| Compound | Space group | Method | Energy below which phonons contribute half of the electrical resistivity at 77 K [meV] |
|---|---|---|---|
| C₂NbTa | P4/mmm | r²SCAN | 15 |
| SmPd2Al3 | P6/mmm | r²SCAN | 13 |